{"compound": "diamond (carbon)", "system": "substitutional cadmium impurity (Cd_{C}), charge +1, spin 3/2, about Td symmetry, nucleus: Cd with 12 C at 1.92 to 2.58 Å, part of the defect, 1.92 Å from the atom with the most spin", "method": "HSE06", "remark": "the isotropic part lacks core polarization", "principal ¹¹¹Cd hyperfine value (smallest in size) [MHz]": 452, "principal ¹¹¹Cd hyperfine value (middle in size) [MHz]": 452, "principal ¹¹¹Cd hyperfine value (largest in size) [MHz]": 452}
{"compound": "monoclinic ZrO2", "space_group": "P21/c", "system": "Cd on Zr's site, charge -1, spin 1/2, about C1 symmetry, nucleus: Cd with 7 O at 2.16 to 2.48 Å, part of the defect, 2.48 Å from the atom with the most spin", "method": "HSE06", "remark": "this charge is never the stable one; the isotropic part lacks core polarization", "principal ¹¹¹Cd hyperfine value (smallest in size) [MHz]": 111, "principal ¹¹¹Cd hyperfine value (middle in size) [MHz]": 138, "principal ¹¹¹Cd hyperfine value (largest in size) [MHz]": 148}